First-principles data

crystal & symmetry & functional & result \\
\hline
CuGeSb$_2$Te$_5$ & P3m1, trigonal & rev-vdW-DF2 & cell volume per atom 28.2 A^3/atom \\
W2SSeTe2 & P3m1 & GLLB-SC & hole effective mass m$_h$* harmonically averaged over directions 0.868 m_0 \\
LuCuH2F2 & R3m & PBE+D3(BJ) & hole effective mass m$_h$* harmonically averaged over directions 0.878 m_0 \\
IrTiSi$_2$ & P2$_1$/m, monoclinic & r²SCAN & cell parameter a 4.685 angstrom; cell length b 3.982 angstrom; c lattice constant 6.163 angstrom; ρ 8.688 g/cc; average nearest-neighbor distance ⟨d$_{NN}$⟩ 2.435 angstrom; interaxial angle β in the conventional cell 99.93 deg \\